Simulation summary

According to r²SCAN, orthorhombic SnHg3Se4(110) surface (space group Pmn21, no. 31) (slab thickness = 11.4 Å) has an ionisation energy of 4.9 eV.
According to GGA-PBEsol, the (11-20) surface of FrNbF6 (space group R-3) (8.1 Å film) has an ionisation energy of 9.5 eV.
According to TASK, cubic ZrNH(110) surface (space group F-43m, no. 216) (slab thickness = 8.8 Å) has an ionisation energy of 4.2 eV.
According to rVV10, an atomically thin sheet of γ-PdCl2 (2 ML) has an ionisation energy of 6.5 eV.
According to r²SCAN, monoclinic ordered In0.6Al0.4P0.2Sb0.8(010) surface (space group Cm, no. 8) (slab thickness = 4.4 Å) has an ionisation energy of 5.3 eV.
According to r2SCAN+D3(BJ), an atomically thin sheet of monoclinic ordered W0.5Mo0.5S0.5Se1.5 (space group Pm, no. 6) (thickness 1 layer) (remark: doubtful) has an ionisation energy of 5.7 eV.
According to GGA-PBEsol, orthorhombic ordered Cd0.8Hg0.2Se0.2Te0.8(100) surface (space group Imm2, no. 44) (slab thickness = 9.1 Å) has an ionisation energy of 5.3 eV.
At the GGA-PBEsol level, monoclinic BaScAuS3(010) surface (space group P21/m, no. 11) (slab thickness = 9.8 Å) shows an ionisation energy of 5.0 eV.
At the MGGAC level, an atomically thin sheet of NbO2I shows an ionisation energy of 6.4 eV.
At the GGA-PBEsol level, a (100) surface slab of KGeF3 (around 14 Å in thickness, indices relative to the ordered structure's axes) shows an ionisation energy of 5.2 eV.
According to GGA-PBEsol, the (010) surface of Sr2ScNbO6 (space group P21/c) (5.7 Å film) has an ionisation energy of 4.9 eV.
At the r²SCAN level, orthorhombic ordered Mg0.4Cd0.6Se0.4Te0.6(100) surface (space group Imm2, no. 44) (slab thickness = 4.5 Å) shows an ionisation energy of 5.8 eV.
At the HSE level, an atomically thin sheet of orthorhombic Sn2InSbSe5 (space group Cmc21, no. 36) (2 ML) shows an ionisation energy of 4.9 eV.
At the HISS level, a sheet of InGa3Se4 (space group Cm) (1 layer) (remark: doubtful) shows an ionisation energy of 6.7 eV.
At the HSE level, the (001) surface of monoclinic NaSbS2 (space group C2/c) (8.5 Å film) shows an ionisation energy of 5.1 eV.
At the optPBE-vdW level, tetragonal ordered ZnSn0.5Si0.5As2(100) surface (space group I-42m, no. 121) (slab thickness = 14.2 Å) shows an ionisation energy of 5.2 eV.